Computed values

formula & symmetry & case & functional & remark & result \\
\hline
K2TeBr6 & P21/c & Cl substituting for Br (site 1 of 3), 4.17% Cl & HSE & - & lattice constant a 7.612 Å; lattice constant b 8.088 Å; lattice constant c 13.02 Å; mean distance from the doped site to its nearest neighbour 2.555 Å; change in volume per atom -0.411 % \\
BeCu2SiTe4 & I-42m & Cd substituting for Cu, 25% Cd & optB88-vdW & - & theoretical gap between filled and empty levels 0.000 eV \\
rock-salt tantalum carbide & Fm-3m, cubic & rhenium replacing tantalum, site fraction 1/16 & HSE & - & density of states within about 0.4 eV of the Fermi level 0.267 states/eV per atom \\
Ti5Sn4 & P6_3/mcm, hexagonal & neutral tin-site vacancy (9-fold site), calculated in a cell of 36 atoms & r²SCAN & - & density of states within about 0.4 eV of the Fermi level 0.854 states/eV per atom \\
cadmium stannate (Cd2SnO4) & Pbam, orthorhombic & platinum replacing cadmium, site fraction 1/8 & MS1 & doubtful: it includes the strain energy of another functional's geometry & substitution energy 2.44 eV \\
Ti5Ni4P4 & P-1 & - & r²SCAN & - & lattice constant a 3.486 Å; lattice constant b 7.104 Å; lattice constant c 7.104 Å \\
La2AuZn4Al3 & P-4m2, tetragonal & neutral aluminum-site vacancy (5-fold site), calculated in a cell of 30 atoms & r²SCAN & - & mean outward shift of the defect site's first shell of neighbours -0.112 Å; largest shift of a host atom 0.434 Å \\
In2CrO6 & I-42m, tetragonal & - & evGW0@PBEsol & - & onset of strong absorption (10 per μm) 4.291 eV; reflectance at 589 nm 14.30 %; refractive index at 589 nm 2.216; extinction coefficient at 589 nm 0.000; refractive index at 193 nm 2.418; extinction coefficient at 193 nm 1.151 \\
Be2SnGeP4 & I-4, tetragonal & - & HSE12s & - & hole mass (harmonic mean over directions) 0.256 m_e \\
TaNb3Ru12 & Im-3m & - & HSE & - & longitudinal speed of sound in a polycrystal 6.423 km/s; transverse speed of sound in a polycrystal 3.467 km/s; elastic Debye temperature 475.2 K \\
NaPSe3 & C2/m, monoclinic & (010) slab, 7.7 Å slab & PBEsol+D3(BJ) & - & electron affinity 3.31 eV \\
AuCu3Al2 & I4_1/amd, tetragonal & (001) slab, 11.5 Å slab & HSE12s & doubtful: it includes the strain energy of another functional's geometry & surface energy 1.59 J/m² \\